Calculated properties

Crystal  System  Theory  Remark  Result
gas-phase dissociation Al(NEt2) → Al + NEt2  -  PBE0-D3(BJ)//ωB97X-D3(BJ)  not checked against measurements  bond dissociation energy at 0 K 3.55 eV
Ti(C2H4)Cl3* decomposition to TiCl3* + C2H4* on an Al-terminated γ-TiAl(110) slab  -  rev-vdW-DF2  this method puts whole depositions too far uphill  reaction energy for separately adsorbed reactants and products 0.54 eV
gaseous CoCp(CO)(SMe2)  -  PBE0-D3(BJ)  a ground state's spin is unsure  shortest center-to-ligand Co-C distance 1.703 Å; longest Co-C bond length, centre to ligand 2.091 Å; central-atom-to-ligand Co-S distance 2.140 Å; central Co atomic charge from intrinsic atomic orbitals 0.53 e; QTAIM charge on the central Co 0.53 e
the gas-phase dissociation WCl5(NCO) → WCl5 + NCO  -  r2SCAN-D4//ωB97X-D3(BJ)  not checked against measurements  bond dissociation energy at 0 K 2.90 eV
tetragonal polymorph of Hf0.5Zr0.5O2 (P42/nmc) with titanium replacing 6.25% of the host cations  epitaxial constraint: polar phase (001), biaxial strain +1%, orientation of lowest energy for this phase, 1 SQS, Hf15Zr15Ti2O64  r2SCAN+rVV10  this method missed its lab check; the tetragonal cell is distorted, and is tetragonal only on average  ΔE relative to the polar Pca2_1 film 34.0 meV per formula unit
initially clean monoclinic ZrO2(-111) with 1.5 O per nm² each replaced by 2 Br  A = 1.33 nm² per surface cell  r2SCAN+rVV10  -  broken backbonds per supercell 0.0
free-standing (101) slab of tetragonal (P42/nmc) Hf0.5Zr0.5O2 with 5 cation layers  alternating Hf/Zr planes, coverage of 1 O_ads (peroxo) per 45 Å² per side, indexed to a 3.6 × 3.6 × 5.2 Å cell  r2SCAN+rVV10  not checked against measurements  effective coordination number (ECoN) of cation layer 1, counted from the surface (average of the two surfaces) 6.15; effective coordination number (ECoN) of cation layer 2, counted from the surface (average of the two surfaces) 7.0; effective coordination number (ECoN) of cation layer 3, counted from the surface (average of the two surfaces) 6.9
gaseous SiPhF3  -  PBE0-D3(BJ)  -  central-atom-to-ligand Si-C distance 1.828 Å; central-atom-to-ligand Si-F distance 1.579 Å; central Si atomic charge from intrinsic atomic orbitals 1.92 e; QTAIM charge on the central Si 3.22 e
amorphous In-Ga-Zn-O (In:Ga:Zn = 1:4:1)  Ga atom (neighbours O at 1.79, 1.83, 1.88 and 1.90 Å; nearest metal Ga at 2.91 Å; 2.97 Å from the defect) at interstitial H (charge +1; as a hydroxyl; nearest metals Ga at 2.4 Å, Ga at 2.6 Å, In at 2.6 Å, Ga at 2.8 Å and Ga at 2.9 Å)  HSE06 on r2SCAN geometries  such values missed their lab check; a learned potential made the glass; includes a lasting rearrangement of the glass  nuclear quadrupole coupling constant C_Q of ⁷¹Ga 22.6 MHz; quadrupole asymmetry parameter η 0.29
the gas-phase reaction AlEt3(NH2Me) → AlEt3 + MeNH2  -  CCSD(T)//PBE0-D3(BJ)  -  BDE at 298 K 116.3 kJ mol⁻¹
bare monoclinic HfO2(001) substrate  ordered monolayer of the thiol C4H10S (R-SH → RS* + H*, R = butyl, H* on a surface anion), 3.79 molecules per square nanometre, with 1 in the computational cell  rev-vdW-DF2  not checked against measurements  grafting energy per molecule from the vapour onto the ungrafted surface (favourable when negative) -1.76 eV; reaction energy per unit area relative to the uncoated surface and gas-phase molecules (negative = favorable) -6.7 eV/nm²
gas-phase ligand exchange Ru(EtCp)2 + AlH3 → RuH(EtCp) + AlH2(EtCp)  -  ωB97X-D3(BJ)  -  entropy of the singlet transition state for step 1 of 2 relative to the separated reactants at 298 K and 1 bar -151.7 J/(mol K); ZPE contribution to ΔH‡ referenced to infinitely separated reactants (singlet channel, step 1 of 2) 5.2 kJ mol⁻¹
hydroxylated alpha-Al2O3 (0001) surface with 15.3 bridging OH groups per square nanometre  reaction O-AlMe2* + O3 → O-AlMe(CH2-OOOH)* (oxidant's insertion; following O-H* + AlMe3 → O-AlMe2* + CH4; the grafted Al is bonded to one O and one OH of the surface), lateral cell area of 1.37 nm²  r2SCAN+rVV10  not checked against measurements; a higher saddle may lie on the way; one determinant describes ozone poorly  energy of the transition state above the separated reactants -0.07 eV
gaseous ZrCl3  -  PBE0-D3(BJ)  -  electric dipole moment 0.00 D; HOMO energy -6.25 eV; calculated HOMO/LUMO gap, ΔE(H-L) 3.61 eV; zero-point energy, E_ZPE 8.6 kJ mol⁻¹; standard molar entropy S°_m(298 K) 342 J/(mol K)
amorphous In-Ga-O with In:Ga = 1:2  H atom (neighbours Ga at 1.58 Å (which has 3 O), In at 2.20 Å (5 O); nearest O at 2.69 and 2.73 Å) at an O vacancy holding one H (charge 0; as H on metal; the missing O was bonded to 2 In and 1 Ga; nearest metals Ga at 1.6 Å, In at 2.2 Å, In at 2.7 Å, Ga at 3.1 Å and Ga at 3.4 Å)  HSE06 on r2SCAN geometries  a learned potential made the glass; this form is never the stable one in HSE06  s-projected atomic spin population (PAW sphere) 0.007 electrons
amorphous In-Zn-O with In:Zn = 1:3  O atom (bonded to 4 Zn; 2.72 Å from the defect) at interstitial H (charge -1; as H on metal; nearest metals Zn at 1.7 Å, Zn at 1.7 Å, Zn at 2.5 Å, Zn at 2.7 Å and Zn at 2.8 Å)  DFT-r2SCAN  not checked against measurements; a learned potential made the glass; usually not the lowest form at this charge; without the cell's charged background, about 0.2 eV higher per unit of positive charge; with the core hole its sign may differ  initial-state contribution to the O 1s binding energy shift from the average over O atoms in the defect-free film -0.54 eV; change in the atom's initial-state O 1s binding energy on introducing the defect -0.07 eV